[r2SCAN] LaRuIr2Ga4 (R-3m): number of 5d electrons per iridium atom in filled states = 8.1, mean energy of the filled iridium 5d states measured from the Fermi level = -2.68 eV, number of 4s electrons per gallium atom in filled states = 1.0, mean energy of the filled gallium 4s states measured from the Fermi level = -7.07 eV, number of 4p electrons per gallium atom in filled states = 2.0, mean energy of the filled gallium 4p states measured from the Fermi level = -3.69 eV
[r2SCAN] KLaP4O12 (P2_1): B/G ratio = 1.36, longitudinal sound velocity = 5.19 km s⁻¹, transverse sound velocity = 3.16 km s⁻¹, average sound velocity = 3.49 km s⁻¹, Debye temperature = 429 K, lower limit of lattice thermal conductivity = 1.1 W/(m K)
[r2SCAN] Sn(BF4)2 (C2/m): r²SCAN bandgap excluding SOC = 5.37 eV
[r2SCAN+U] Cs2PuO2Br4 (P2_1/c): fully spin-polarised energy range at the top of the valence band = 0.01 eV, CBM offset between the two spin channels = 0.38 eV
[r2SCAN] Ca2Zn5Ge3 (Ibam): absorption cross section per particle volume (C_abs/V) for a small sphere immersed in water, 400 to 700 nm = 11 μm²/μm³, absorption cross section per particle volume (C_abs/V) for a small sphere immersed in water, 700 to 1350 nm = 5.2 μm²/μm³
[r2SCAN] Ca3UN4 (P2/c): shortest U–N bond length = 2.16 Å, shortest Ca–N bond length = 2.43 Å
[r2SCAN] BaInF5 (P2_1/c): B/G ratio = 2.18, longitudinal sound velocity = 3.87 km s⁻¹, transverse sound velocity = 2.06 km s⁻¹, average sound velocity = 2.31 km s⁻¹, Debye temperature = 271 K, lower limit of lattice thermal conductivity = 0.69 W/(m K)
[HSE06] Zn(BF4)2 (C2/c): calculated energy gap = 8.88 eV
[r2SCAN] La3Al2Ge4 (C2/m): real permittivity ε′ at 633 nm = -6.3, imaginary part of the relative permittivity at 633 nm = 14
[r2SCAN] La2NiB10 (Pbam): unscreened plasma energy of the conduction electrons = 2.90 eV, lowest principal unscreened plasma frequency = 2.55 eV, lowest plasmon energy = 16.50 eV, solar-weighted absorptance of an optically thick sample = 55 %, visible transmittance T_vis at a film thickness of 10 nm = 39 %, width of the energy range where the principal components of Re ε differ in sign = 0.00 eV
[r2SCAN] Co5Pd (C2/m): d ln M/d ln V = 0.42, incompressibility K = 197 GPa
[r2SCAN+rVV10] C11H13FN2O5 (P-1): avg. Bader charge (C) = 0.61 e, avg. Bader charge (H) = 0.20 e, avg. Bader charge (O) = -1.19 e, avg. Bader charge (N) = -1.32 e, avg. Bader charge (F) = -0.69 e
[r2SCAN] V6FeGa (Pm-3): 450 nm reflectance = 58 %, 550 nm reflectance = 64 %, 633 nm reflectance = 66 %, 650 nm reflectance = 67 %
[r2SCAN] K2Dy4Cu4S9 (C2/m) (remark: 4f levels left out): hydrostatic pressure coefficient of the energy gap = -39.3 meV/GPa, calculated dE_g/d ln V = 2.40 eV, calculated dE_g^dir/d ln V = 2.05 eV, incompressibility K = 61.0 GPa
[r2SCAN+U] Y2ZnCrO6 (P-1): Cr local moment = 1.69 Bohr magnetons
[r2SCAN+rVV10] Y4BiAsTe2 (P2/m): Y 4d partial density of states at the Fermi level per eV per Y atom = 0.69, Bi 6s partial density of states at the Fermi level per eV per Bi atom = 0.004, Bi 6p partial density of states at the Fermi level per eV per Bi atom = 0.097, As 4s partial density of states at the Fermi level per eV per As atom = 0.006, As 4p partial density of states at the Fermi level per eV per As atom = 0.060, Te 5s partial density of states at the Fermi level per eV per Te atom = 0.005
[r2SCAN] ScRhPtIn (I-4m2): bulk elastic modulus = 164 GPa
[r2SCAN] La4RuPt (C2/c): shortest La–Ru bond length = 2.61 Å, shortest La–Pt bond length = 2.92 Å
[r2SCAN] LuY3O6 (C2): modulus of rigidity (G) = 68.0 GPa, Young modulus = 178 GPa, negative ratio of transverse to axial strain = 0.31, crystal density = 6.09 g/cm3, incompressibility K = 153 GPa, elastic anisotropy (universal index) = 0.10
[r2SCAN+rVV10] Fr2Rh3S4 (Fmmm): effective DOS Nv (T = 300 K) = 8.5e+19 cm^-3, E(VB) − E(VB−1) in the spin channel of the valence-band maximum = 0.00 eV, absolute energy difference between the majority- and minority-spin VBMs = 0.74 eV
[r2SCAN] FeCu2Zn8 (C2/m): number of 3d electrons per iron atom in filled states = 7.0, mean energy of the filled iron 3d states measured from the Fermi level = -2.42 eV, number of 3d electrons per copper atom in filled states = 9.8, mean energy of the filled copper 3d states measured from the Fermi level = -3.51 eV, number of 3d electrons per zinc atom in filled states = 10, mean energy of the filled zinc 3d states measured from the Fermi level = -7.90 eV
[r2SCAN+rVV10] C20H6F10N2 (P-1): avg. Bader charge (C) = 0.44 e, avg. Bader charge (H) = 0.08 e, avg. Bader charge (N) = -1.27 e, avg. Bader charge (F) = -0.67 e
[r2SCAN+rVV10] VTe2 (R-3m): ρλ product along the least favorable axis = 252 ×10⁻¹⁶ Ω m²
[r2SCAN] Zr4AgIn (Cmmm): electric field gradient Vzz at Ag = -7.07 ×10²¹ V/m², silver electric field gradient (EFG) asymmetry parameter = 0.07, electric field gradient Vzz at In = -13.1 ×10²¹ V/m², indium electric field gradient (EFG) asymmetry parameter = 0.07, magnitude of CQ(In) = 244 MHz, highest NQR transition frequency for In = 40.6 MHz